First-principles data

Crystal, Space group, Case, Theory, Remark, Result
Ti2WGe6, "C222, #21", -, PET-MAD-S 1.6 (machine-learned potential), -, average volume per atom 15.4 Å3/atom
ordered Cd0.25Zn0.75S, "P3m1, #156", "v_Zn^0 center (site 1 of 3), 32-atom simulation cell", DFT (LDA), "doubtful: the moment doesn't fit the electron count, so bands are partly filled on this k-mesh", net spin magnetization integrated over the cell 1.596 Bohr magnetons; maximum atom-resolved spin moment 0.288 Bohr magnetons